DFT results

## Nb₂CuSi₂ (Immm)
PET-OMAD-S (machine-learned potential) results
E_f: -0.6 eV atom⁻¹

## Ga2Al2P3As (Pm), neutral Ga-on-Al antisite (next to 2 As and 2 P), 32-atom cell, from the pure elements
r²SCAN results
formation energy: 0.4 eV

## MgPtPdGe (F4̄3m), (110)-oriented surface, 6.6 Å thick layer
r2SCAN+rVV10 results
workfunction: 4.5 eV

## NiCu₅Al₄ (P3m1), Sn(Al) defect (site 1 of 4), with 8.33% tin
GGA-PBEsol results
DOS within ~0.4 eV of EF: 0.494 states/eV per atom
electron spin polarization in an energy window around EF: -7.87 %
largest local spin magnetic moment μ_spin: 0.196 μB

## gamma′-TaCo₃, Sn(Co) defect, 1 out of 24
r²SCAN results
a: 3.634 angstrom
⟨d⟩ from the doped site to its 12 NNs: 2.654 angstrom
relative change in mean atomic volume: 2.776 %

## MgNiN (P4/mmm), (110)-oriented surface, 8.8 Å thick layer
DFT-LDA results
calculated VBM–CBM gap: 0.0 eV

## CaCu₂O₃ (Pmmn), Nb(Ca) defect, 1 out of 8
HSEsol results
DOS within ~0.4 eV of EF: 0.176 states/eV per atom

## RbCaSb (P4/nmm)
r²SCAN results
calculated VBM–CBM gap: 2.1 eV

## Cu₂SnP₂ (P3̄m1), (112̄0)-oriented surface, 5.7 Å thick layer
HSE results
remark: doubtful: it includes the strain energy of another functional's geometry
γ_surf: 0.8 J m⁻²

## Ca2CoCuN2 (Pmmm), neutral N vacancy (next to 2 Co), 24-atom cell
r²SCAN results
remark: doubtful
total spin moment ms of the cell: 0.002 μB
largest local spin magnetic moment μ_spin: 1.739 μB

## Ta₈Sn (I4/mmm), (110)-oriented surface, 20.8 Å thick layer
GGA-PBEsol results
calculated VBM–CBM gap: 0.0 eV

## CoCrAs₂ (Pmn2₁), (100)-oriented surface, 6.9 Å thick layer
HSEsol results
remark: doubtful: it includes the strain energy of another functional's geometry
γ_surf: 1.4 J m⁻²

## Au₄SiGeO₆ (P1)
TM results
strong optical absorption onset E_onset at 10 μm⁻¹: 2.740 eV
reflectivity R(λ = 589 nm): 21.20 %
refractive index n (λ = 589 nm): 2.695
imaginary refractive index (589 nm): 0.162
refractive index n (λ = 193 nm): 1.883
imaginary refractive index (193 nm): 1.173

## monoclinic barium bismuth oxide (C2/m), Mn(Bi) defect (site 1 of 2), 1 out of 6
WC results
DOS within ~0.4 eV of EF: 0.173 states/eV per atom
electron spin polarization in an energy window around EF: 17.89 %
total spin moment ms of the cell: 3.276 μB
largest local spin magnetic moment μ_spin: 2.845 μB

## BaSr (P3̄m1)
r²SCAN results
a: 4.408 angstrom
lattice parameter c: 14.58 angstrom
ρ_calc: 3.046 g cm⁻³
avg. NN distance rNN: 4.374 angstrom
minimum interatomic distance: 4.340 angstrom

## Ca2SnO4 (Pbam), Cd substituting for Sn, 1 in 4
HSE results
calculated widest band gap in the vicinity of the Fermi level: 2.551 eV
calculated energy of the lowest unoccupied state relative to the highest occupied state: 0.602 eV
total spin moment ms of the cell: 2 μB
largest local spin magnetic moment μ_spin: 0.316 μB
lab value: undoped Ca2SnO4 (Pbam): band gap = 5.05 eV

## D03-ordered triiron aluminide, Oᵢ⁰ defect, cell size N_atoms = 32
GGA-PBEsol results
DOS within ~0.4 eV of EF: 0.943 states/eV per atom
electron spin polarization in an energy window around EF: -14.29 %
total spin moment ms of the cell: 46.26 μB
largest local spin magnetic moment μ_spin: 2.422 μB

## Mg₂SeTe (R3m), (112̄0)-oriented surface, 15.3 Å thick layer
TASK results
conduction band minimum below the vacuum level: 2.1 eV

## Sr₂Au₂PAs (P6̄m2), (112̄0)-oriented surface, 8.8 Å thick layer
MACE-MPA-0 (machine-learned potential) results
γ_surf: 0.8 J m⁻²

## FeIr₄Rh₃ (C2/m), (010)-oriented surface, 4.0 Å thick layer
r²SCAN results
remark: doubtful
avg. NN distance rNN: 2.503 angstrom
vertical distance between the film's topmost and bottommost nuclei: 2.507 angstrom
minimum interatomic distance: 2.378 angstrom

## RhNi₃ (I4/mmm), (100)-oriented surface, 7.1 Å thick layer
HSE results
remark: doubtful: the cells may be in different spin or electronic states, so their differences needn't come from the stated change
net magnetic moment μ: 1.0 μB/atom

## Cd₃Se₂Te (P31m), Al(Cd) defect (next to 4 Se), 1 out of 18
HSE results
remark: doubtful: it includes the strain energy of another functional's geometry
ΔE_sub: 0.7 eV

## zinc silicon diphosphide (ZnSiP₂) (C2)
HSE results
Debye temperature from elastic constants: 508.6 K
lab value: ZnSiP2 (chalcopyrite, I-42d): Debye temperature = 445 K (calorimetric, 0 K value, low-temperature specific heat)

## La₂NiAg (P2₁/m)
GGA-PBEsol results
DOS within ~0.4 eV of EF: 0.903 states/eV per atom